Calculated properties

* double perovskite Ca2NaIO6: r2SCAN heat of formation -1.98 eV atom⁻¹